Computed values

vdW-DF2 run on Ti3InO (Cmcm), V_In^0, pure-element reservoirs, 30-atom supercell (remark: doubtful: it includes the strain energy of another functional's geometry) finished: formation enthalpy = 1.1 eV
HSE06 run on FrGaP (Immm), neutral Ga-on-P antisite, 30-atom cell, from the pure elements (remark: doubtful: it includes the strain energy of another functional's geometry) finished: formation enthalpy = 1.8 eV
rVV10 run on TiSn3S5Se3 (P1), V_Se^0 (site 2 of 3), pure-element reservoirs, 24-atom supercell finished: formation enthalpy = 0.9 eV
r²SCAN run on MgPb3S4 (R-3m), neutral Mg-on-S antisite (next to 3 Mg and 3 Pb), 32-atom cell, from the pure elements finished: formation enthalpy = 3.9 eV
r²SCAN run on Ba5Mg4In4 (P-1), V_Ba^0 (4-fold site), pure-element reservoirs, 26-atom supercell finished: formation enthalpy = 1.0 eV
r²SCAN run on CuGa5O8 (F-43m), V_Ga^0 (6-fold site), pure-element reservoirs, 28-atom supercell finished: formation enthalpy = 4.0 eV
PBEsol run on Ga4Al3Sb7 (R3), neutral Al-on-Sb antisite (next to 1 Al and 3 Ga), 28-atom cell, from the pure elements finished: formation enthalpy = 1.9 eV
r2SCAN+rVV10 run on BaSr3S4 (P4/mmm), neutral Sr vacancy (site 1 of 2), 32-atom cell, from the pure elements finished: formation enthalpy = 8.4 eV
r²SCAN run on V5O12 (P1), v_O^0 (site 8 of 12), 34-site supercell, μ_O at the O-rich limit finished: formation enthalpy = 2.8 eV
HSE06 run on HfNbMo2N4 (P3m1), neutral Nb-on-Hf antisite, 32-atom cell, from the pure elements (remark: doubtful: it includes the strain energy of another functional's geometry) finished: formation enthalpy = 0.4 eV
r²SCAN run on V2MoMn (P4/mmm), v_Mo^0, pure-element reservoirs, 32-atom supercell finished: formation enthalpy = 3.0 eV
HSE06 run on GaAl3P4 (Amm2), V_Al^0 (site 2 of 2), pure-element reservoirs, 32-atom supercell (remark: doubtful: it includes the strain energy of another functional's geometry) finished: formation enthalpy = 5.8 eV
HSE06 run on InGa3Al2P6 (C222), Ga_i^0, pure-element reservoirs, 24-atom supercell (remark: doubtful: it includes the strain energy of another functional's geometry) finished: formation enthalpy = 4.2 eV
PBEsol run on Al6N2P3As (Cm), P_N^0 (site 2 of 2), pure-element reservoirs, 36-atom supercell finished: formation enthalpy = 1.3 eV
PET-OMat-S (machine-learned potential) run on K2MgCoH6 (P-3), K_i^0, pure-element reservoirs, 30-atom supercell finished: formation enthalpy = 1.8 eV
rVV10 run on In3Ga5Se6S2 (Pm), neutral In-on-Ga antisite (site 2 of 5), 32-atom cell, from the pure elements finished: formation enthalpy = 0.2 eV